Calculated properties

| formula | symmetry | case | functional | S (n-type, 10²¹ cm⁻³, 600 K, 1/τ ∝ DOS) [μV K⁻¹] | S (p-type, 10²¹ cm⁻³, 600 K, 1/τ ∝ DOS) [μV K⁻¹] |
|---|---|---|---|---|---|
| Li3TlTiSe4 | R3m | temperature: 600, doping: 21 | scattering in proportion to the density of states in r²SCAN with spin-orbit coupling | -143 | 218 |
| beta-PtO2 | - | temperature: 600, doping: 21 | scattering in proportion to the density of states in r²SCAN with spin-orbit coupling | -217 | 171 |
| Tl3VSe4 | I-43m | temperature: 600, doping: 21 | scattering in proportion to the density of states in r²SCAN with spin-orbit coupling | -186 | 168 |